HSE06 on r2SCAN geometries run on InGaZnO₄ (amorphous), O vacancy (charge +1; the missing O was bonded to 1 In and 3 Ga; nearest metals Ga at 2.0 Å, Ga at 2.3 Å, Ga at 2.4 Å, In at 2.5 Å and Ga at 3.7 Å) (remark: not checked against measurements; a learned potential made the glass; it may ionize in a larger cell; this form is never the stable one in HSE06) finished: standard deviation of the whole ESR pattern from In, Ga and H hyperfine splittings = 103.0 mT, standard deviation of the whole ESR pattern from In, Ga and H hyperfine splittings (without the nucleus that adds most) = 34.6 mT, participation ratio of the spin (as a share of a cell of about 170 atoms) = 0.028